Simulation summary

Gd₂OSeF₂ (P6₃/m, #176), anion: F
functional: r²SCAN
ΔE_rxn for hydrolytic decomposition yielding HF: 0.77 eV per H₂O